Calculated properties

| Compound | Space group | Theory | Remark | Energy of mixing ΔE_mix (reference states: Hf₃ZrO₈ and Ti₃ZrO₈, both in space group P-42m) [meV atom⁻¹] |
|---|---|---|---|---|
| Hf2TiZrO8 | P-42m | PBEsol+U | doubtful: the cell and its end members may not have kept one structure | -24.54 |